Crystal, Space group, Method, Net magnetic moment [μB/atom]
K2MnH6, Fm-3m, GGA-PBE, 0.00
Ba2Si5N8, R3m, r²SCAN, 0.00
Ti2ON, I41/amd, GGA-PBE, 0.00
NaPN2, Pna21, r²SCAN, 0.00